MoAlGe [P3212]
functional: DFT-r2SCAN
remark: metallic, and in good metals electrons carry most of the heat
bulk over shear modulus: 1.45
longitudinal sound speed: 6.82 km/s
transverse sound speed: 4.09 km/s
mean sound speed: 4.53 km/s
Debye temperature: 547 K
minimum lattice thermal conductivity: 1.4 W/(m K)

Ni2IrPd [P4/mmm]
functional: DFT-r2SCAN
remark: metallic, and in good metals electrons carry most of the heat
bulk over shear modulus: 2.24
longitudinal sound speed: 5.19 km/s
transverse sound speed: 2.75 km/s
mean sound speed: 3.07 km/s
Debye temperature: 392 K
minimum lattice thermal conductivity: 1.1 W/(m K)

ordered IrGe0.75Si0.25 [Pm]
functional: DFT-r2SCAN
remark: metallic, and in good metals electrons carry most of the heat
bulk over shear modulus: 2.70
longitudinal sound speed: 4.56 km/s
transverse sound speed: 2.27 km/s
mean sound speed: 2.55 km/s
Debye temperature: 306 K
minimum lattice thermal conductivity: 0.82 W/(m K)

Cu3SbS4 [Pmn21]
functional: DFT-r2SCAN
bulk over shear modulus: 2.44
longitudinal sound speed: 5.00 km/s
transverse sound speed: 2.57 km/s
mean sound speed: 2.88 km/s
Debye temperature: 319 K
minimum lattice thermal conductivity: 0.78 W/(m K)